First-principles data

Within r2SCAN, the (11-20) surface of copper magnesium aluminum oxide (CuMgAlO3) [R3m, rhombohedral] is found to have a VBM depth below vacuum of 3.76 eV.
Within r2SCAN, the (11-1) surface of FeSbO4 [P2/c, monoclinic] is found to have a VBM depth below vacuum of 7.17 eV.
The (110) surface of Y3GaO6 [Cmc21] was studied in r2SCAN, where its VBM depth below vacuum equals 5.60 eV.
The (010) surface of ordered Mg0.5Zn0.5Sn0.5Ge0.5N2 [Pc, monoclinic] was studied in r2SCAN, where its VBM depth below vacuum equals 5.13 eV.
The (111) surface of bixbyite In2O3 was studied in r2SCAN, where its VBM depth below vacuum equals 6.44 eV. Experiment gives In2O3 (Ia-3) an ionisation energy of 8.15 eV.
The (001) surface of Cs2Ni5Al2V2O14 [P-1] was studied in r2SCAN+U+rVV10, where its VBM depth below vacuum equals 3.30 eV.
Within r2SCAN+rVV10, the (001) surface of zinc beryllium selenide (ZnBe4Se5) [P21, monoclinic] is found to have a VBM depth below vacuum of 6.17 eV.
Within r2SCAN, the (0001) surface of barium gallium nitride (Ba3GaN3) [P63/m, hexagonal] is found to have a VBM depth below vacuum of 2.84 eV.